DFT-r2SCAN predicts that Cu<sub>2</sub>ZnO<sub>4</sub> in Fd-3m (remark: may be too low, without LO-TO splitting) has an upper limit of the phonon spectrum of 654 cm⁻¹.

DFT-r2SCAN gives SrAg<sub>2</sub>SiSe<sub>2</sub>S<sub>2</sub> in C2 a powder d<sub>eff</sub> of 6.04 pm/V, a largest second-harmonic generation d coefficient for all-parallel polarisations of 10.1 pm/V and a Miller's delta of 0.044 pm/V.

r2SCAN+SOC gives free carriers (electrons) in Ag<sub>2</sub>SnTe<sub>2</sub>S in Cmc2<sub>1</sub> (remark: The undoped crystal's own electrons and holes change the coefficient by 10 μV/K or more up to 10¹⁸ per cm³ at 300 K, up to 10¹⁹ at 600 K and up to 10¹⁹ at 900 K, and the second set's often at heavier doping and lower temperature too. Those values hang on the gap, and on giving electrons and holes the same relaxation time. r2SCAN usually makes a gap too narrow. HSE06 gives these bands a gap of 0.52 eV) a max. power factor/τ (T = 300 K) of 6.8 ×10¹⁰ W/(m K² s), a max. power factor/τ (T = 600 K) of 13 ×10¹⁰ W/(m K² s) and a max. power factor/τ (T = 900 K) of 17 ×10¹⁰ W/(m K² s).

r2SCAN+SOC gives hole-type charge carriers in Sr<sub>4</sub>MgRe<sub>2</sub>O<sub>12</sub> in R-3m a Seebeck coefficient α for a doping density of 1e+18/cm³ at 600 K of 824 uV/K, a Seebeck coefficient α for a doping density of 1e+19/cm³ at 600 K of 626 uV/K, a Seebeck coefficient α for a doping density of 1e+20/cm³ at 600 K of 427 uV/K and a Seebeck coefficient α for a doping density of 1e+21/cm³ at 600 K of 230 uV/K.

r2SCAN+SOC gives hole-type charge carriers in Lu<sub>2</sub>O<sub>2</sub>(O<sub>2</sub>) in C2/m a Seebeck coefficient α for a doping density of 1e+18/cm³ at 300 K of 658 uV/K, a Seebeck coefficient α for a doping density of 1e+19/cm³ at 300 K of 460 uV/K, a Seebeck coefficient α for a doping density of 1e+20/cm³ at 300 K of 264 uV/K and a Seebeck coefficient α for a doping density of 1e+21/cm³ at 300 K of 96 uV/K.

DFT-r2SCAN predicts that CaHfN<sub>2</sub> in R-3m has a mean atomic volume of 13.0 Å³/atom.

r2SCAN+SOC gives BaSi (barium monosilicide) in Cmcm (remark: The undoped crystal's own electrons and holes change the coefficient by 10 μV/K or more up to 10²⁰ per cm³ at 300 K, up to 10²⁰ at 600 K and up to 10²¹ at 900 K, and the second set's often at heavier doping and lower temperature too. Those values, of which some even have their sign reversed, hang on the overlap, and on giving electrons and holes the same relaxation time. r2SCAN can close a real gap. HSE06 gives these bands no gap) an undoped a-axis Seebeck coefficient at 300 K of -1 uV/K, an undoped a-axis Seebeck coefficient at 600 K of 0 uV/K, an undoped a-axis Seebeck coefficient at 900 K of -4 uV/K, an undoped b-axis Seebeck coefficient at 300 K of -41 uV/K, an undoped b-axis Seebeck coefficient at 600 K of -81 uV/K and an undoped b-axis Seebeck coefficient at 900 K of -112 uV/K.

r2SCAN+rVV10 and r2SCAN predicts that Cd<sub>7</sub>ZnTe<sub>8</sub> in F-43m has an electron–LO-phonon coupling constant α<sub>e</sub> of 0.290, a polaron binding energy E<sub>pol</sub> (electron) of 6.1 meV, an effective mass of the electron polaron of 0.099 mₑ, a dimensionless Fröhlich hole–phonon coupling constant of 0.712, an E<sub>b</sub> (hole polaron) of 15 meV and a m* (hole polaron) of 0.72 mₑ.